monoclinic Ca₂Cl₈MnSr (#10)
functional: r2SCAN+U+rVV10 shifted to the HSE06 gap
long-wavelength refractive index: 1.70
ε∞: 2.89
real refractive index (589 nm): 1.72
long-wavelength birefringence: 0.023
birefringence at a wavelength of 589 nm: 0.024
constringence: 44

tetragonal H₅K₂Mn (#123)
functional: r2SCAN shifted to the HSE06 gap
long-wavelength refractive index: 1.79
ε∞: 3.20
real refractive index (589 nm): 1.90
long-wavelength birefringence: 0.262
birefringence at a wavelength of 589 nm: 0.377
energy at which direct absorption first reaches 1 per micrometre: 2.65 eV

NiMn3O8 (R-3m)
functional: r2SCAN+U shifted to the HSE06 gap
long-wavelength refractive index: 2.55
ε∞: 6.50
real refractive index (589 nm): 2.76
long-wavelength birefringence: 0.073
birefringence at a wavelength of 589 nm: 0.133
constringence: 8.9

monoclinic GaP₂S₇Tl (#5)
functional: r2SCAN shifted to the HSE06 gap
long-wavelength refractive index: 2.38
ε∞: 5.66
real refractive index (589 nm): 2.51
long-wavelength birefringence: 0.131
birefringence at a wavelength of 589 nm: 0.172
constringence: 13

Li2AgAsSe4 (I-4)
functional: r2SCAN+rVV10 shifted to the HSE06 gap
long-wavelength refractive index: 2.53
ε∞: 6.39
real refractive index (589 nm): 3.19
long-wavelength birefringence: 0.127
birefringence at a wavelength of 589 nm: 0.337
energy at which direct absorption first reaches 1 per micrometre: 2.00 eV

orthorhombic Fr₂MnO₄Rb (#44)
functional: r2SCAN+U shifted to the HSE06 gap
long-wavelength refractive index: 1.81
ε∞: 3.27
real refractive index (589 nm): 1.86
long-wavelength birefringence: 0.013
birefringence at a wavelength of 589 nm: 0.014
constringence: 21

rhombohedral Cr₃GaMn₂S₈ (#166)
functional: r2SCAN shifted to the HSE06 gap
long-wavelength refractive index: 2.77
ε∞: 7.69
real refractive index (589 nm): 3.10
long-wavelength birefringence: 0.013
birefringence at a wavelength of 589 nm: 0.006
energy at which direct absorption first reaches 1 per micrometre: 2.26 eV

orthorhombic AuGe₄K₃ (#59)
functional: r2SCAN shifted to the HSE06 gap
long-wavelength refractive index: 3.13
ε∞: 9.77
real refractive index (589 nm): 3.49
long-wavelength birefringence: 1.093
birefringence at a wavelength of 589 nm: 0.734
energy at which direct absorption first reaches 1 per micrometre: 1.52 eV

monoclinic IrLa₂NaO₆ (#14)
functional: r2SCAN shifted to the HSE06 gap
long-wavelength refractive index: 2.37
ε∞: 5.60
real refractive index (589 nm): 2.56
long-wavelength birefringence: 0.201
birefringence at a wavelength of 589 nm: 0.743
energy at which direct absorption first reaches 1 per micrometre: 1.69 eV

triclinic C₁₁H₉BrCl₂O₂ (#2)
functional: r2SCAN+rVV10 shifted to the HSE06 gap
long-wavelength refractive index: 1.85
ε∞: 3.42
real refractive index (589 nm): 1.93
long-wavelength birefringence: 0.471
birefringence at a wavelength of 589 nm: 0.609
constringence: 11

monoclinic HNa₂O₅PZn (#14)
functional: r2SCAN shifted to the HSE06 gap
long-wavelength refractive index: 1.56
ε∞: 2.43
real refractive index (589 nm): 1.57
long-wavelength birefringence: 0.016
birefringence at a wavelength of 589 nm: 0.016
constringence: 65

monoclinic GeLi₂OS₃Yb (#8)
functional: r2SCAN shifted to the HSE06 gap
long-wavelength refractive index: 2.21
ε∞: 4.91
real refractive index (589 nm): 2.41
long-wavelength birefringence: 0.132
birefringence at a wavelength of 589 nm: 0.166
energy at which direct absorption first reaches 1 per micrometre: 2.45 eV